Simulation summary

single hafnium adatom at the B-type step edge, with its triangular microfacet, on aluminum (111) by transition-state theory on r²SCAN+rVV10 (remark: this method missed its lab check on barriers; the adatom is metastable, as it's lower once it enters or rearranges the surface) -> rate per path of descending the step by a hop (25 °C) 4.4e-06 s⁻¹, rate per path of descending the step by a hop (100 °C) 0.015 s⁻¹, rate per path of descending the step by a hop (250 °C) 160 s⁻¹, rate per path of descending the step by a hop (400 °C) 27000 s⁻¹